At the scalar-relativistic LDA level, an isolated neutral Fe–Pt atom pair (lowest state identified, atoms colliding head-on, vs. initial relative kinetic energy) (remark: not checked against measurements) shows a distance of closest approach (at 300 eV) of 0.857 Å, a distance of closest approach (at 1000 eV) of 0.647 Å and a distance of closest approach (at 3000 eV) of 0.4709 Å. At the DFT (r2SCAN) level, antisite N on the Al sublattice (NAl) in wurtzite aluminum nitride (total magnetization (μB): 1 for q = +3, 0 for q = +2, metastable minimum for q = +2) (remark: one charge would lose its carrier to a band; such energies were too low in their lab check) shows a vertical emission energy if radiative (electron capture at charge +3) of 4.18 eV and a vertical photoionization energy (hole release from charge +3) of 0.72 eV. According to HSE06 + Boltzmann transport with a constant mean free path, Au5Ba (P6/mmm) (r2SCAN-optimized geometry) (remark: the same calculation in r2SCAN missed its lab check; so anisotropic that a polycrystal's value can lie far from the mean) has an apparent carrier density from the size of the mean Hall coefficient at 295 K of 3.47 ×10²² cm⁻³ and a Hall mobility at 295 K per nm of mean free path of 1.34 cm²/(V s). According to r2SCAN-D4//ωB97X-D3(BJ), the gas-phase silylation In(CH3)3 + Si2H6 → In(SiH3)(CH3)2 + SiH3CH3 (remark: not checked against measurements) has a reaction enthalpy at 298 K of -45.8 kJ/mol. According to RPBE + transition-state theory with r2SCAN vibrations, Al3Pt2 (P-3m1) (stoichiometric composition) (remark: the same calculation in r2SCAN missed its lab check on diffusion in compounds; a lower path may exist) has a Arrhenius activation energy at 300 °C of the net-transport (not tracer) diffusivity of Al (in the basal plane) of 2.29 eV, a log10 of the net-transport (not tracer) diffusivity of Al in cm²/s at 100 °C (in the basal plane) of -32.2, a log10 of the net-transport (not tracer) diffusivity of Al in cm²/s at 300 °C (in the basal plane) of -21.4 and a log10 of the net-transport (not tracer) diffusivity of Al in cm²/s at 400 °C (in the basal plane) of -18.4. According to r2SCAN+rVV10//rev-vdW-DF2, CH3CH2CH2CH2(ads) → CH3CH2CH2CH(ads) + H(ads) on Si-terminated Mo3Si(110) (remark: not checked against measurements) has a reaction energy (each species adsorbed separately) of 0.79 eV. At the DFT (r2SCAN) level, a Hf monovacancy (VHf) in m-hafnia (total magnetization (μB): 0 for q = -2, 1 for q = -3, metastable minimum for q = -2) (remark: one charge is never the lowest (negative U); one vibration describes it poorly; such barriers missed their lab check, and real ones can be far lower) shows a classical capture barrier from the configuration-coordinate curves (electron capture at charge -2) of 0.01 eV. At the r2SCAN molecular dynamics level, the recoil ejection of Si from the surface of clean Si(100)-p(2×2) with buckled dimers (kick along the outward normal to the Si atom, which has 4 Si-Si bonds to the surface and lies 1.46 Å below the highest atom, 1.18 nm² cell at 0 K, one trajectory after a recoil of 10.49 eV) shows a force pulling the Si back (at 58.78 fs) of 1.76 eV/Å, a force pulling the Si back (at 72.53 fs) of 1.36 eV/Å, a force pulling the Si back (at 89.35 fs) of 0.88 eV/Å and a force pulling the Si back (at 109.74 fs) of 0.40 eV/Å. At the r2SCAN + Boltzmann transport with a constant mean free path level, Ni4Ti3 (R-3) (r2SCAN-optimized geometry) (remark: this method missed its lab check) shows an ordinary weak-field Hall coefficient at 295 K (negative if electron-like) (field along a) of 2.52 ×10⁻¹⁰ m³/C, an ordinary weak-field Hall coefficient at 295 K (negative if electron-like) (field along c) of 2.42 ×10⁻¹⁰ m³/C and an ordinary weak-field Hall coefficient at 295 K (negative if electron-like) (averaged over directions) of 2.49 ×10⁻¹⁰ m³/C. At the rev-vdW-DF2 level, the reaction Rh(EtCp)* → Rh(cyclo[C(CHCH3)CHCHCHCH])* + H* on Rh(111) precovered with 3.0 I per nm² (in-plane cell area 1.01 nm²) (remark: this method puts whole depositions too far uphill) shows a reaction energy (each species adsorbed separately) of -0.18 eV. According to scalar-relativistic LDA, an isolated neutral Hg–Bi atom pair (lowest electronic state found, relative to the separated-atom limit) (remark: not checked against measurements; lacks spin-orbit coupling, which matters here) has an interaction energy (1.2 Å apart) of 175.9 eV, an interaction energy (1.3 Å apart) of 114.8 eV, an interaction energy (1.4 Å apart) of 74.43 eV, an interaction energy (1.5 Å apart) of 48.30 eV, an interaction energy (1.6 Å apart) of 31.26 eV and an interaction energy (1.8 Å apart) of 12.78 eV. At the r2SCAN on r2SCAN+rVV10 geometries level, the reaction Si-OH + HCl → Si-Cl + H2O of one molecule with one Si-OH bond in a-SiO2 with OH:Si = 1:6 (Si36O75H6 cell) (local geometry of one site picked for a low-energy final state: 1.62 Å bond from the attacked Si (4 O ligands) to the leaving O (bound to 1 H and 1 Si, 124° apart)) (remark: barely checked against measurements; the glass is a bond-switching model; probably about 0.2 eV too low, to judge by coupled cluster on molecules) shows a transition-state energy (relative to the free gas and the empty glass) of 1.07 eV and an activation barrier (from the molecule's lowest state beside the bond) of 1.08 eV. According to r2SCAN+rVV10, the reaction Ru(dmbd)(CO)3 → Ru(dmbd)(CO)2* + CO* (Ru(dmbd)(CO)3 = tricarbonyl(2,3-dimethylbutadiene)ruthenium) at a full inhibitor layer of 3-hexyne (bound by hexyne → C6H9* + ½ H2; 3.2 per nm²) on bare Ru(0001) (1.57 nm² cell) (remark: not checked against measurements) has a transition-state energy (relative to the separated reactants) of 1.40 eV, an activation barrier (from the adsorbed state) of 1.90 eV and a reaction energy (from the separated reactants to the adsorbed products) of -0.58 eV. According to r2SCAN+rVV10, a gain peak (mostly the Si-H stretch of SiH bonded to Cl and two O) in the infrared difference spectrum (after less before, reacting groups only, field normal to the surface, 20 cm-1 line width) of the step O-SiHCl2* + H2O → O-SiHCl(OH)* + HCl (earlier: SiHCl3 binds at O-H and loses Cl as HCl) on amorphous SiO2 surface model (OH coverage = 4.1 nm⁻²) (in-plane cell area of 1.5 nm²) (remark: such values missed their lab check in r2SCAN+rVV10; one small patch, and a learned potential made the glass; the product may have lower forms) has a harmonic wavenumber of 2314 cm-1. At the DD-PBE0 on HSE06 geometries level, N replacing O next to a La monovacancy (NO–VLa) in A-lanthana (charge +1, spin 1/2, on the O site with 4 La at a mean 2.39 Å, about C1 symmetry, nucleus: La with 7 O at 2.36 to 2.67 Å, 3.93 Å from the atom with the most spin) (remark: the isotropic part lacks core polarization) shows an isotropic ¹³⁹La hyperfine coupling a of 7.18 MHz and an axial ¹³⁹La hyperfine coupling b (A∥ = a + 2b) of 1.68 MHz. According to RPBE//r2SCAN+rVV10, the ligand transfer F* + AlCl3 → Cl* + AlFCl2, which hands Cl to a top Ga atom (originally bonded to 3 F and 2 O) on fluorinated beta-Ga2O3(010), 11.6 F/nm² (surface area of 1.37 nm² per cell) (remark: r2SCAN+rVV10 missed its lab check on barriers; a higher saddle may lie on the way; the surface is metastable, as it has a lower form) has an activation barrier (from the adsorbed state) of 1.03 eV, a transition-state energy (relative to the separated reactants) of -0.03 eV, a reverse barrier (from the adsorbed products) of 0.66 eV and an overall barrier (largest rise from any state to a later one, desorption included) of 1.03 eV. According to HSE06 ΔSCF on r2SCAN geometries, an O atom (of a hydroxyl; neighbours In at 2.23 Å (which has 6 O), In at 2.28 Å (6 O), In at 2.38 Å (6 O), In at 2.58 Å (6 O); H at 0.970 Å; 0.97 Å from the defect) at interstitial H (charge +1; as a hydroxyl; nearest metals In at 2.5 Å, In at 2.5 Å, In at 2.6 Å, In at 2.7 Å and In at 2.8 Å) in amorphous In2O3 (remark: a learned potential made the glass; without the cell's charged background, about 0.2 eV higher per unit of positive charge) has a core-level O 1s binding-energy shift (relative to its element's mean in the defect-free film) of 1.53 eV. At the DD-PBE0 on HSE06 geometries level, Si on Ga's site next to Zn on Ga's site in InGaZnO4 (P2/m) (Ga and Zn ordered in rows, charge +1, spin 1/2, about C1 symmetry, nucleus: O with 2 Ga at 1.91 to 2.14 Å and 2 Zn at 1.98 to 2.01 Å, 2.64 Å from the atom with the most spin) shows an isotropic ¹⁷O hyperfine coupling a of -11.5 MHz, an axial ¹⁷O hyperfine coupling b (A∥ = a + 2b) of -11.1 MHz, a quadrupole coupling eQVzz/h of ¹⁷O of -2.47 MHz and a net spin on the atom (in its Voronoi cell) of 0.061 electrons. According to DFT (r2SCAN), Mo_i diffusion in AlCTi2 (P63/mmc) has a magnetic moment of Mo (in the lowest state) of 0.0 μB, a relaxation volume (in the lowest state) of 11.2 Å³, a shortest Mo-Al distance (in the lowest state) of 2.43 Å and a shortest Mo-Ti distance (in the lowest state) of 2.61 Å. At the scalar-relativistic Hartree-Fock level, an isolated neutral Ca–Cd atom pair (lowest state found, classical two-body scattering using the repulsive portion of V(R), COM collision energy) (remark: not checked against measurements) shows a momentum-transfer cross section (at 100 eV) of 4.44 Å², a momentum-transfer cross section (at 300 eV) of 2.60 Å², a momentum-transfer cross section (at 1000 eV) of 1.39 Å² and a momentum-transfer cross section (at 3000 eV) of 0.694 Å². According to rev-vdW-DF2, titanium–ligand bond scission Ti(N(CH3)2)* → Ti* + N(CH3)2* on Si/Ti-terminated Ti5Si3(0001) (remark: this method puts whole depositions too far uphill; the program warned about an electronic state) has a reaction energy (each species adsorbed separately) of -0.06 eV. According to RPBE//r2SCAN+rVV10, the reaction HCl(g) → Cl(surface) + 1/2 H2(g) on Cl/GaAs(110) with 3.0 Cl atoms nm⁻² adsorbed on the originally clean surface (surface area of 1.35 nm² per cell) (remark: r2SCAN+rVV10 missed its lab check on metals; a rebuilt layer, which a real surface needn't reach) has a mean reaction energy (from zero up to this coverage) of -0.55 eV. According to r2SCAN molecular dynamics, the nitrogen recoil atom in Si3N4 (silicon nitride) (β-Si3N4, site off the C3 axes, CN = 3 (Si), 182-atom cell, T = 0 K, E_PKA = 29.7 eV, initial velocity ∥ [-0.5 1 -0.5 -0.02], 62° from a PKA→neighbor bond, impact parameter b = 0.0 Å to N at 4.8 Å along the path, one MD run) has a time of the highest potential energy of 42.0 fs, a distance of the struck atom from its site (at the highest potential energy) of 2.27 Å, a closest N-N approach in the cell of 1.24 Å, a closest N-Si approach in the cell of 1.20 Å and a closest Si-Si approach in the cell of 2.25 Å. According to HSE06 on r2SCAN geometries, an O atom (bonded to 3 In and 1 Zn at 1.91 to 2.25 Å) in amorphous In-Ga-Zn oxide (In:Ga:Zn = 4:2:3) (defect-free, quenched sample 6) (remark: such values missed their lab check; a learned potential made the glass) has a quadrupole coupling C_Q of ¹⁷O of 1.99 MHz. At the rev-vdW-DF2 level, OSiO adsorbed on Al-terminated RuAl(100) shows a net Bader charge on the adsorbate of -1.74 e, a work function change on adsorption (one adsorbate per 1.07 nm²) of 1.22 eV and a highest harmonic wavenumber of the adsorbate of 870 cm-1. At the optB88-vdW//rev-vdW-DF2 level, scission of surface-bound CH3NH2 into surface-bound CH3 and NH2 on the Al/Rh termination of RhAl(110) (remark: the same calculation in rev-vdW-DF2 missed its lab check) shows an activation barrier from the adsorbed reactant of 2.03 eV and an energy of the transition state relative to the gas-phase reactant of 0.92 eV. According to transition-state theory on r2SCAN+rVV10, the reaction Ru(tmm)(CO)3 → Ru(tmm)(CO)2* + CO (Ru(tmm)(CO)3 = tricarbonyl(trimethylenemethane)ruthenium) at a full inhibitor layer of bis(dimethylamino)dimethylsilane (bound by SiMe2(NMe2)2 + H* → SiC4H12N* + C2H7N; 1.9 per nm²) on OH-terminated disordered RuO2 layer on Ru(0001) at 3.8 OH/nm², modelling native ruthenium oxide (lateral cell area 1.57 nm², under 10 Pa of gas) (remark: not checked against measurements; a spectator ligand has slipped on or left its metal; from a constrained structure, not a true saddle; one patch of a glass that a learned potential made; the constraint may raise the top; the true top may be higher; with estimated vibrations) has a log10 of the prefactor of the reaction from the adsorbed state in s⁻¹ (250 °C) of 12.4 and a log10 of the rate constant of the reaction from the adsorbed state in s⁻¹ (250 °C) of -11.9. At the HSE06+rVV10 on r2SCAN+rVV10 geometries level, isolated Zr atom on defective free-standing ML 1H-MoS2 (one V_S, upper S sublayer) (remark: not checked against measurements) shows a barrier to pass through the sheet from where it lands (from above) of 5.54 eV and a barrier to pass through the sheet from where it lands (from below) of 2.45 eV. At the hybrid DFT (HSE06) level, the P interstitial (P_i) in Pb2ZrTiO6 (PZT 50/50) (R3m) (remark: a lower state may be missing; an unsure finite-size correction; the host's gap is unsure; this method missed its lab check) shows a transition level above valence band (+5/+3) of 1.99 eV and a transition level below conduction band (+5/+3) of 1.94 eV. According to harmonic transition-state theory on r2SCAN+rVV10//rev-vdW-DF2, AlH(CH3)2Br(ads) → AlH(CH3)2(ads) + Br(ads) on Al-terminated Al3Ta(110) (remark: the same calculation in rev-vdW-DF2 missed its lab check on barriers; the barrier may be too low, as DFT didn't follow the whole path) has a log10 of the forward rate constant in s⁻¹ (200 °C) of 7.5, a log10 of the forward rate constant in s⁻¹ (300 °C) of 8.2, a log10 of the forward rate constant in s⁻¹ (400 °C) of 8.7 and a log10 of the backward rate constant in s⁻¹ (300 °C, per site at unit coverages) of 5.5. According to DFT (r2SCAN), vacancy-mediated migration of Co in NbN (niobium mononitride) (P-6m2) (N-site substitutional–vacancy pair, vacancy also on the N site) (remark: not checked against measurements; a lower path may be missing; activation energies built on it missed their lab check) has a migration barrier (within the (001) plane) of 3.50 eV and a top of the highest hop in which the guest moves (above the lowest guest-vacancy pair) of 0.26 eV. According to LC-ωPBE-D3(BJ)/SMD//B3LYP-D4, the aqueous oxidation of the Si-Si bond of SiH2(OH)-Si(SiH3)3 (a cluster model of silicon) by H2O2 (3 further explicit waters, etchant at 1 mol/L, multistep oxidation) (remark: this method missed its lab check) has a Gibbs energy barrier at 25 °C (largest rise from the reactants or any minimum reached first) of 107.6 kJ/mol and a log10 of the Eyring rate per bond in s⁻¹ (25 °C, 1 mol/L of etchant) of -6.0.